First-principles data

compound, symmetry, theory, remark, result
niobium iron cobalt silicide NbFeCoSi, "F4̄3m, #216", DFT-PBEsol, -, "c11 313.6 GPa; c12 200.0 GPa; c44 98.14 GPa; Poisson's ratio (Hill) 0.351; isotropic aggregate V_P 6.555 km/s; speed of sound (shear waves, polycrystal) 3.143 km/s"
lithium indium silver oxide LiInAg₆O₄, "R3̄m, #166", DFT-PBEsol, -, c11 75.51 GPa; c12 76.86 GPa; c13 70.53 GPa; c33 65.78 GPa; c44 1.26 GPa; maximum phonon frequency at Γ (simulation cell) 627.2 1/cm
Au-Cu-Al compound AuCuAl₄, "I422, #97", EAM (force field), -, c11 78.64 GPa; c12 89.18 GPa; c13 65.81 GPa; c33 98.29 GPa; c44 -18.09 GPa
SnPbZrTiO₆, "R3m, #160", MACE-MPA-0 (machine-learned potential), -, c11 197.8 GPa; c12 100.6 GPa; c13 54.46 GPa; c33 172.1 GPa; c44 6.86 GPa; maximum phonon frequency at Γ (simulation cell) 753.9 1/cm
Te₅S₃, "Pm3̄m, #221", SevenNet-l3i5 (machine-learned potential), -, c11 65.46 GPa; c12 80.00 GPa; c44 5.05 GPa; maximum phonon frequency at Γ (simulation cell) 149.0 1/cm
nickel aluminum oxide NiAlO₃, "R3̄, #148", PET-OMat-S (machine-learned potential), -, c11 289.6 GPa; c12 155.4 GPa; c13 105.9 GPa; c33 277.9 GPa; c44 24.41 GPa; maximum phonon frequency at Γ (simulation cell) 639.0 1/cm
Ag3ClF2, I4/mmm, DFT-PBEsol, doubtful: the cell is unstable against strain in DFT, c11 58.04 GPa; c12 59.22 GPa; c13 56.72 GPa; c33 134.4 GPa; c44 -12.02 GPa
CaZrAl2Pb2, I4mm, PET-MAD-S 1.6 (machine-learned potential), -, c11 93.54 GPa; c12 50.20 GPa; c13 32.36 GPa; c33 76.09 GPa; c44 -4.48 GPa
Ga₂AlAsSb₂, "I4̄m2, #119", SevenNet-0 (machine-learned potential), -, c11 46.75 GPa; c12 61.47 GPa; c13 36.77 GPa; c33 74.12 GPa; c44 3.33 GPa
tantalum vanadium nitride Ta₂VN₃, "P6̄2m, #189", SevenNet-0 (machine-learned potential), -, c11 213.3 GPa; c12 312.4 GPa; c13 186.4 GPa; c33 460.1 GPa; c44 57.25 GPa
Na₂SrGeS₄, "I4̄2m, #121", DFT (r2SCAN), doubtful: the cell is unstable against strain in DFT, c11 69.80 GPa; c12 11.78 GPa; c13 21.10 GPa; c33 61.75 GPa; c44 12.27 GPa
body-centered cubic gold, -, EAM (force field), -, c11 148.8 GPa; c12 156.7 GPa; c44 53.33 GPa
LaScNb2O8, I-4, SevenNet-l3i5+D3(BJ) (machine-learned potential), -, c11 210.4 GPa; c12 134.0 GPa; c13 85.87 GPa; c33 179.6 GPa; c44 22.53 GPa
LiSbTi₂O₆, "R3, #146", MACE-MPA-0 (machine-learned potential), doubtful: the cell is unstable against strain in DFT, c11 141.6 GPa; c12 56.93 GPa; c13 21.45 GPa; c33 130.2 GPa; c44 -12.32 GPa
Co-Au-Al compound CoAuAl₃, "P3m1, #156", EAM (force field), -, c11 63.15 GPa; c12 89.72 GPa; c13 64.26 GPa; c33 137.6 GPa; c44 10.39 GPa
CsRbMg₂Br₃I₃, "P6̄m2, #187", DFT-PBEsol, -, c11 22.25 GPa; c12 10.14 GPa; c13 4.27 GPa; c33 33.29 GPa; c44 -1.85 GPa; maximum phonon frequency at Γ (simulation cell) 304.4 1/cm
ordered Cs₀.₂₅K₀.₂₅Na₀.₅, "P4/mmm, #123", MACE-MPA-0 (machine-learned potential), -, c11 2.71 GPa; c12 2.53 GPa; c13 2.24 GPa; c33 4.23 GPa; c44 1.95 GPa; maximum phonon frequency at Γ (simulation cell) 80.16 1/cm
Li₂PNO₆, "R32, #155", DFT-PBE, -, c11 68.94 GPa; c12 37.43 GPa; c13 8.40 GPa; c33 60.51 GPa
Mn2IrCoGe2, P-6m2, SevenNet-l3i5 (machine-learned potential), -, c11 72.67 GPa; c12 326.8 GPa; c13 66.28 GPa; c33 189.6 GPa; c44 11.17 GPa
CdMn2S4, Fd-3m, SevenNet-l3i5 (machine-learned potential), not the ground state, c11 59.42 GPa; c12 62.01 GPa; c44 22.48 GPa; maximum phonon frequency at Γ (simulation cell) 347.8 1/cm
Mg₃P₂O₈, "R3̄m, #166", DFT-PBEsol, doubtful: the cell is unstable against strain in DFT, c11 242.2 GPa; c12 88.07 GPa; c13 96.60 GPa; c33 337.7 GPa; c44 -90.27 GPa
Bi3GaBr3, Pm-3m, PET-OMAD-S (machine-learned potential), -, c11 77.04 GPa; c12 21.54 GPa; c44 -0.88 GPa; maximum phonon frequency at Γ (simulation cell) 130.2 1/cm
Ru-Cu-Al compound RuCuAl₄, "I422, #97", DFT-PBEsol, doubtful: the cell is unstable against strain in DFT, c11 138.3 GPa; c12 155.4 GPa; c13 63.38 GPa; c33 177.3 GPa; c44 41.38 GPa
sodium copper chloride NaCuCl₂, "P3m1, #156", PET-OMAD-S+D3(BJ) (machine-learned potential), -, c11 46.69 GPa; c12 36.31 GPa; c13 28.62 GPa; c33 62.27 GPa; c44 -13.27 GPa
Heusler Co₂NiGe, "Fm3̄m, #225", PET-OMat-S (machine-learned potential), -, c11 188.1 GPa; c12 192.7 GPa; c44 124.0 GPa
AgCuAl3, P3m1, EAM (force field), -, c11 55.00 GPa; c12 94.17 GPa; c13 60.58 GPa; c33 120.1 GPa; c44 5.38 GPa
Ba2ScCAs, P-6m2, PET-OMat-S (machine-learned potential), -, c11 40.65 GPa; c12 42.05 GPa; c13 22.64 GPa; c33 77.89 GPa; c44 4.57 GPa
rubidium manganese mercury fluoride Rb₂MnHgF₆, "Fm3̄m, #225", DFT-PBEsol, -, c11 48.44 GPa; c12 5.50 GPa; c44 -3.13 GPa; largest on-site spin moment 2.482 μ_B
lanthanum lutetium oxide, "P3m1, #156", DFT-PBE, doubtful: the cell is unstable against strain in DFT, c11 205.4 GPa; c12 141.2 GPa; c13 77.29 GPa; c33 141.7 GPa; c44 62.29 GPa
body-centered cubic nickel, -, EAM (force field), -, c11 101.9 GPa; c12 165.0 GPa; c44 135.6 GPa
BaGaAu4, P6/mmm, PET-OMAD-S (machine-learned potential), -, c11 107.3 GPa; c12 128.5 GPa; c13 35.17 GPa; c33 97.96 GPa; c44 -108.5 GPa; maximum phonon frequency at Γ (simulation cell) 145.2 1/cm
barium zirconium oxide BaZrO₂, "R3m, #160", MACE-MPA-0 (machine-learned potential), -, c11 112.1 GPa; c12 79.24 GPa; c13 38.13 GPa; c33 117.2 GPa; c44 9.44 GPa